gaseous Si(iPr)Cl3⁺, doublet, cation of: trichloro(isopropyl)silane | ωB97X-D3(BJ) | Hirshfeld partial charge on silicon 0.43 e | sum of Hirshfeld atomic charges over the isopropyl group 0.47 e | Hirshfeld atomic charge of each Cl 0.03 e | spin population (Hirshfeld) of the silicon atom 0.17 | Hirshfeld spin population on the isopropyl ligand 0.66 | Hirshfeld spin population ρ_spin of each Cl 0.07
gaseous SiH3(OH)⁺, doublet, cation of: silanol | ωB97X-D3(BJ) | Hirshfeld partial charge on silicon 0.71 e | min. Hirshfeld charge, single terminal H on central Si 0.03 e | highest Hirshfeld atomic charge of a terminal hydrogen bound to the central silicon 0.11 e | hydroxo ligand Hirshfeld charge q(OH) 0.04 e | spin population (Hirshfeld) of the silicon atom 0.31 | minimum Hirshfeld spin population on a terminal H atom bonded to the central Si 0.00
gaseous SiMeBr⁺, doublet, cation of: bromo(methyl)silicon | ωB97X-D3(BJ) | Hirshfeld partial charge on silicon 0.65 e | total Hirshfeld charge of the methyl group 0.17 e | Hirshfeld partial charge on bromine 0.18 e | spin population (Hirshfeld) of the silicon atom 0.67 | sum of Hirshfeld atomic spin populations over the methyl ligand 0.18 | spin population (Hirshfeld) of the bromine atom 0.15
gaseous Si(OMe)3(OPh), name: trimethoxy(phenoxy)silane | ωB97X-D3(BJ) | Hirshfeld partial charge on silicon 0.56 e | net Hirshfeld charge per methoxo group -0.13 e | Hirshfeld charge on the phenoxo ligand -0.17 e
gaseous Si(OEt)⁻, triplet, anion of: ethoxosilicon | ωB97X-D3(BJ) | Hirshfeld partial charge on silicon -0.59 e | Hirshfeld charge on the ethoxy ligand -0.41 e | spin population (Hirshfeld) of the silicon atom 1.75 | ethoxy group spin population (Hirshfeld) 0.25
gaseous SiH2I⁺, singlet, cation of: iodosilyl radical | ωB97X-D3(BJ) | Hirshfeld partial charge on silicon 0.65 e | Hirshfeld atomic charge of each H 0.02 e | Hirshfeld partial charge on iodine 0.31 e
gaseous SiMe(OEt)2, name: diethoxo(methyl)silicon | ωB97X-D3(BJ) | Hirshfeld partial charge on silicon 0.35 e | total Hirshfeld charge of the methyl group -0.06 e | Hirshfeld charge on each ethoxo ligand -0.15 e | spin population (Hirshfeld) of the silicon atom 0.70 | sum of Hirshfeld atomic spin populations over the methyl ligand 0.10 | Hirshfeld spin population on each ethoxo ligand 0.1
gaseous SiF2BrI⁺, doublet, cation of: bromodifluoroiodosilane | ωB97X-D3(BJ) | Hirshfeld partial charge on silicon 0.56 e | Hirshfeld atomic charge of each F -0.12 e | Hirshfeld partial charge on bromine 0.18 e | Hirshfeld partial charge on iodine 0.51 e | spin population (Hirshfeld) of the silicon atom 0.01 | Hirshfeld spin population ρ_spin of each F 0.00
gaseous SiMe3(OtBu)⁺, doublet, cation of: (tert-butoxy)trimethylsilane | ωB97X-D3(BJ) | Hirshfeld partial charge on silicon 0.54 e | min. Hirshfeld charge per Me ligand 0.04 e | most positive methyl ligand charge (Hirshfeld) 0.29 e | sum of Hirshfeld atomic charges over the tert-butoxido ligand 0.09 e | spin population (Hirshfeld) of the silicon atom 0.13 | min. Hirshfeld spin pop., single CH3 ligand 0.04
gaseous Si(OMe)2(OEt), name: ethoxodimethoxosilicon | ωB97X-D3(BJ) | Hirshfeld partial charge on silicon 0.40 e | net Hirshfeld charge per methoxo group -0.13 e | Hirshfeld charge on the ethoxy ligand -0.13 e | spin population (Hirshfeld) of the silicon atom 0.70 | Hirshfeld spin population of each OMe group 0.1 | ethoxy group spin population (Hirshfeld) 0.10
gaseous SiMe2(OEt), name: ethoxodimethylsilicon | ωB97X-D3(BJ) | Hirshfeld partial charge on silicon 0.31 e | min. Hirshfeld charge per Me ligand -0.09 e | most positive methyl ligand charge (Hirshfeld) -0.07 e | Hirshfeld charge on the ethoxy ligand -0.15 e | spin population (Hirshfeld) of the silicon atom 0.72 | min. Hirshfeld spin pop., single CH3 ligand 0.08
gaseous SiMe(NCO), name: (isocyanato)(methyl)silicon | ωB97X-D3(BJ) | Hirshfeld partial charge on silicon 0.31 e | total Hirshfeld charge of the methyl group -0.09 e | Hirshfeld charge on the isocyanato ligand -0.21 e